Computed values

Q: What does LDA give for ordered Ba0.5Sr0.5ZrO3 in P4/mmm?
A: The volume is 14.0 A^3/atom.